Calculated properties

With HSE06-D3(BJ)//r2SCAN+rVV10 with a ωB97M-V cluster correction, we obtain for the etch step (*Si)2(*SiF)Si• + CHF3(g) → (*Si)2(*SiF)SiF + CHF2(g) (the dangling bond taking F from CHF3) on Si(100)-(2×1) surface with every surface dimer terminated by one F per atom (1.18 nm² cell) (remark: not checked against measurements) a binding energy of the reactant on the surface before reaction (negative if bound) of -0.23 eV, a ΔE<sub>r</sub> from isolated reactants to desorbed products of -0.22 eV, a ΔE from separated reactants to adsorbed products, prior to desorption of -0.47 eV and an energy change on desorption of the gaseous product of 0.25 eV.